Calculated properties

Q: What does hybrid DFT (HSE06) give for Li2CoSnO4 [P2/m]?
A: The largest atomic moment is 2.62 μB, the magnetisation is 0.00 T and the lead of parallel spins over the best other order is -2 meV per magnetic atom.

Q: What does r²SCAN+rVV10 give for Cu2GeSe2S [Imm2]?
A: The density is 5.35 g/cm³, the energy above competing phases is 33 meV/atom, the cohesive energy is 3.76 eV/atom and the states at Fermi level is 0.15 per eV per atom.

Task: estimate the evGW0 result for Ag2ZnSiSeS3 [Cm].
Answer: calculated band gap 2.4 eV

Task: estimate the DFT (r2SCAN) result for cubic zirconium dioxide [Fm-3m].
Answer: bulk modulus 257 GPa
When ZrO2 (cubic, Fm-3m) is measured, the bulk modulus is 239 GPa (film, nanostructure, nanocrystalline, 5-10 nm grains, stabilizer-free, derived from indentation, nanoindentation).

Q: What does r²SCAN (on a learned potential's structures, which DFT didn't relax again where its forces were small, with any size correction from that potential's own relaxations) give for pyrochlore Tb2Hf2O7 (ion: Cu, by: interstitial, directions: 1) (remark: here with no correction for the supercell's size)?
A: The migration barrier for interstitial Cu along the easiest path is 1.294 eV.

Q: What does r²SCAN+rVV10 give for the (110) surface of K2Se2O7 [C2/c]?
A: The surface energy is 0.3 J/m².

Task: estimate the hybrid DFT (HSE06) result for Zn27O26Se [F-43m].
Answer: volume 12 Å³ per atom

Task: estimate the hybrid DFT (HSE06) result for K3AuSn4 [Pmmn].
Answer: calculated least direct gap 0.95 eV and calculated band gap with spin-orbit coupling 0.81 eV

Q: What does the study of a defect (r²SCAN, against HSE06's band edges) give for Ni in an interstitial position in Bi2ZrO5 [Pnma]?
A: The defect's formation energy in mid-gap, under the growth that favours it is 1.96 eV and the mid-gap cost of interstitial Ni from its element is 1.76 eV.

Q: What does DFT (r2SCAN) give for a (110)-oriented surface of Heusler MgNi2Sb (without spin polarization)?
A: The work function is 4.1 eV.

Task: estimate the DFT (r2SCAN) result for GaAlO3 [R32].
Answer: density 5.30 g/cm³, energy above competing phases 20 meV/atom and cohesive energy 5.67 eV/atom

Task: estimate the the study of doping limits (r²SCAN+rVV10, against HSE06's band edges) result for beta-arsenic tritelluride [R-3m].
Answer: n-type doping limit below the conduction-band bottom 0.28 eV and p-type doping limit above the valence-band top -0.14 eV

Task: estimate the r²SCAN+rVV10 result for PbZnO3 [R-3].
Answer: shear modulus 47 GPa and Young's modulus 129 GPa

Task: estimate the DFT (r2SCAN) result for a (0001)-oriented surface of La6MoO12 [R-3].
Answer: surface energy 0.7 J/m²

Q: What does DFT (r2SCAN) give for a (110)-oriented surface of BaSrMgWO6 [F-43m] (remark: about 0.5 eV less on a face of like energy)?
A: The semilocal electron affinity is 2.88 eV and the semilocal ionisation energy is 6.26 eV.

Task: estimate the DFT (r2SCAN) result for a (111)-oriented surface of FeCo5 [Cmmm].
Answer: surface energy 2.7 J/m²